First-principles data

r2SCAN+rVV10 gives Be:Hf0.5Zr0.5O2 in the antipolar Pbca phase, 3.12 cation% Be, with compensating V_O on 1.56% of O sites (clamped to the polar phase's (111) plane at 0% biaxial strain, in its own lowest orientation, one quasi-random Zr16Hf15BeO63 cell) an ECN(Be) of 3.0, a mean bond length around Be of 1.575 Å, an ECN(Hf) of 6.7, a mean bond length around Hf of 2.131 Å, an ECN(Zr) of 6.7 and a mean bond length around Zr of 2.150 Å.